compound; symmetry; case; method; remark; result; expt.
SnGeSi2O8; #35; neutral Ge-on-Si antisite defect (Ge_Si) (site 1 of 2), simulation box of 24 atoms; PBEsol; -; "theoretical widest gap near the Fermi level 2.347 eV; theoretical gap between filled and empty levels 2.347 eV"; -
Ba2HfO4; I4/mmm; neutral O vacancy (next to 2 Hf), 35-atom cell; PBEsol; -; "mean outward shift of the defect site's first shell of neighbours -0.004 Å; largest shift of a host atom 0.041 Å"; -
ordered Mg0.5Cd0.5Te; #115; neutral interstitial Te (Te_i), 32-atom supercell, elemental reference states; PET-OMat-S+D3(BJ) (machine-learned potential); -; formation energy 1.4 eV; -
(110)-oriented rock-salt NaCl surface; -; 11.9 Å thick film; LDA; -; theoretical smallest direct gap 4.168 eV; bulk NaCl (Fm-3m): band gap = 9.0 eV
Cd4SSeTe2; #25; -; PBEsol; -; volume 30 Å³/atom; -
PbZrBa2O6; #123; -; PBE; doubtful; hole mass (harmonic mean over directions) 1.999 m_e; -
sinoite (Si2N2O); -; (010)-oriented surface, 11.1 Å thick film; HSE06@PBE; -; ionization potential 7.5 eV; -
Al3Si; #194; -; LDA; -; volume 15 Å³/atom; -
(100)-oriented Al3Ag surface; #12; 4.8 Å thick film; PBEsol; doubtful: the k-mesh, or the interpolation on it, may be too coarse; density of states within about 0.2 eV of the Fermi level 0.595 states/eV per atom; -
(11-20)-oriented Zn2HgCd2S5 surface; #160; 4.1 Å thick film; MACE-MPA-0 (machine-learned potential); -; surface energy 0.2 J/m2; -
Nb5TaO15; #1; -; PBEsol; -; "hole mass (harmonic mean over directions) 2.025 m_e; energy of mixing from Ta2O5 and Nb2O5 in the Cm structure -1.862 meV/atom"; -
TiVO4; Pmn21; -; HSE06+D3(BJ)-ATM; -; largest spin moment on one atom 0.762 μB; -